Simulation summary

NiPd4Mg5 (P4/mmm, #123)
functional: MACE-MPA-0 (machine-learned potential)
remark: doubtful: it relaxed to a cell whose proportions differ from the given one's by over 8%
E_f: -0.62 eV/atom

ScSe5 (Cmcm, #63), Te(Se) (3-fold site), substitution level 1/30
functional: HSE12s
remark: doubtful
average DOS within approximately ±0.4 eV of the Fermi level: 0.207 states/eV per atom

NbZr3C2N2(11-20) slab (R-3m, #166), film thickness 8.1 Å
functional: r2SCAN+SOC
remark: doubtful: it includes the strain energy of another functional's geometry
surface formation energy: 3.07 J m-2

In6N2PAs3 (P1, #1), Ge(As) (site 2 of 3), substitution level 1/6
functional: PBEsol
substitution energy: 0.84 eV